Simulation summary

Calculations on Pd_{i} in zincblende CdS with r2SCAN yield a nearest-neighbor Pd-S distance (charge state +2) of 2.37 Å, a nearest-neighbor Pd-S distance (charge state +1) of 2.38 Å and a nearest-neighbor Pd-S distance (charge state 0) of 2.49 Å.